First-principles data

## cubic ScCo₂Sn intermetallic (space group #225)
DFT-r2SCAN results
net moment: 0.29 μB/atom
expt.: saturation moment per atom = 0.255 μB (at 4.2 or 5 K)